| crystal | symmetry | case | method | density of states within about 0.2 eV of the Fermi level [states/eV per atom] |
|---|---|---|---|---|
| TiNbV | P4/nmm | (110) surface, 6.7 Å film | DFT (LDA) | 1.595 |
| tetragonal WMoGe4 | P4/mmm | (110) slab, slab thickness = 7.0 Å | r2SCAN+SOC | 0.678 |